Simulation summary

Within RPBE//rev-vdW-DF2, Al(N(CH3)3)* dissociating to Al* + N(CH3)3* on NiAl(110) terminated by both Al and Ni is found to have an activation energy (Ea) relative to the adsorbed reactant state of 0.90 eV.

Within r2SCAN+rVV10//rev-vdW-DF2, B2(a) → 2 B(a) over Ir(211) (remark: the same calculation in rev-vdW-DF2 missed its lab check; the saddle has no imaginary mode on a rigid slab; the barrier may be too low, as DFT didn't follow the whole path) is found to have an activation energy (Ea) relative to the adsorbed reactant state of 0.26 eV.